Simulation summary

Formula  Symmetry  System  Method  Remark  Result
LuMoN2  R-3m  on the lattice of ScMoN2  DFT (r2SCAN)  -  average nearest-neighbor distance ⟨d_NN⟩ 2.172 Å; mean bond length between the Lu site and its 6 nearest neighbours 2.233 Å
Bi2Ir2O7  Fd-3m  +1.6% uniaxial strain along [111], other dimensions held  DFT (r2SCAN)  -  average nearest-neighbor distance ⟨d_NN⟩ 2.086 Å; minimum distance from Ir to its nearest neighbors 2.019 Å; maximum first-shell Ir–neighbour separation r_max 2.038 Å
MgInSnSb  No. 99  +1.5% strain along [001], no Poisson relaxation  DFT (r2SCAN)  -  average nearest-neighbor distance ⟨d_NN⟩ 3.180 Å; minimum distance from Mg to its nearest neighbors 3.093 Å; maximum first-shell Mg–neighbour separation r_max 3.363 Å
PdPtGe  No. 186  (0001) biaxial strain, ε_∥ = +2.4%, ε_⊥ = 0  DFT (r2SCAN)  -  average nearest-neighbor distance ⟨d_NN⟩ 2.553 Å; minimum distance from Pt to its nearest neighbors 2.535 Å; maximum first-shell Pt–neighbour separation r_max 2.956 Å
Pb2HfZrO6  Fm-3m  on the lattice of Pb2HfTiO6  DFT (r2SCAN)  -  average nearest-neighbor distance ⟨d_NN⟩ 2.178 Å; mean bond length between the Zr site and its 6 nearest neighbours 2.021 Å
Co₂Pt  No. 63  -3.6% strain along [100], no Poisson relaxation  DFT (PBEsol)  -  average nearest-neighbor distance ⟨d_NN⟩ 2.491 Å; minimum distance from Co to its nearest neighbors 2.491 Å; maximum first-shell Co–neighbour separation r_max 2.636 Å
PbGe₄SiN₈  No. 82  +1.6% strain along [001], no Poisson relaxation  hybrid DFT (HSE06)  -  average nearest-neighbor distance ⟨d_NN⟩ 1.823 Å; minimum distance from Ge to its nearest neighbors 1.806 Å; maximum first-shell Ge–neighbour separation r_max 1.919 Å
C6Al2Cl10N2S4  P-1  +2% uniaxial strain along [001], other dimensions held  HSE06+D3  -  average nearest-neighbor distance ⟨d_NN⟩ 1.758 Å; minimum distance from S to its nearest neighbors 1.545 Å; maximum first-shell S–neighbour separation r_max 1.705 Å
oxygen (O)  No. 139  under 6 GPa pressure  r²SCAN+D3(BJ)  doubtful  average nearest-neighbor distance ⟨d_NN⟩ 1.218 Å; minimum distance from O to its nearest neighbors 1.218 Å; maximum first-shell O–neighbour separation r_max 1.218 Å
ZnSnSCl₂  No. 63  +1.6% strain along [001], no Poisson relaxation  r²SCAN+rVV10  -  average nearest-neighbor distance ⟨d_NN⟩ 2.519 Å; minimum distance from Sn to its nearest neighbors 2.627 Å; maximum first-shell Sn–neighbour separation r_max 2.845 Å
hexagonal delafossite ScCuO₂  -  +1.5% strain along [0001], no Poisson relaxation  hybrid DFT (HSE06)  -  average nearest-neighbor distance ⟨d_NN⟩ 1.927 Å; minimum distance from Cu to its nearest neighbors 1.859 Å; maximum first-shell Cu–neighbour separation r_max 1.859 Å
ScAl3BN5  Cm  on the lattice of GaAl3BN5  hybrid DFT (HSE06)  -  average nearest-neighbor distance ⟨d_NN⟩ 1.761 Å; mean bond length between the Sc site and its 4 nearest neighbours 2.031 Å